r²SCAN run on BaGeTeO6 (P-6c2, #188), (20-23)-oriented surface (remark: may be polar) finished: surface energy = 1.02 J/m²
HSE06 run on MgAlCrS4 (Imma) finished: largest atomic moment = 2.85 μB, magnetisation = 0.00 T, lead of parallel spins over the best other order = -6 meV per magnetic atom
HSEsol run on Bi3ScO6 (R-3) finished: magnetic moment = 0.00 μB per atom
DD-r2SCANH with spin-orbit coupling run on Y2P4O13 (C2/c, #15) finished: excess of the least direct gap over the band gap by DD-r2SCANH = 0.00 eV
r2SCAN+rVV10 run on In2GeSe (P21/m), (001) surface finished: surface energy = 0.27 J/m²
r²SCAN run on MgZn2S3 (Cmc21) finished: calculated least direct gap = 3.25 eV
r2SCAN+rVV10 run on dysprosium selenide (Dy3Se2) (R-3m, #166) finished: density = 8.33 g/cm³, energy above competing phases = 2 meV/atom, states at Fermi level = 0.49 per eV per atom
HSE06 run on LaBiO3 (R3c) finished: calculated band gap = 4.48 eV